First-principles data

r2SCAN meta-GGA gives In-site Cd in AuCu₄In (F4̄3m) (substituted fraction x = 1/4) an a of 6.957 angstrom, an average nearest-neighbor distance at the 16-coordinate dopant site of 2.912 angstrom and a ΔV_atom/V_atom of -0.187 %. PBEsol+D3(BJ) predicts that the (1 0 0) surface of Sr₅Se₄Te (I4/m) (5.0 Å thick) has an EA of 1.57 eV. HSE03 gives the (1 1 0) surface of Ba₂AuP (Fm3̄m) (11.0 Å thick) an EA of 2.25 eV. DFT-LDA gives SrAgAuSnS₄ (C2) a hole effective mass (harmonic mean over directions) of 0.445 m₀.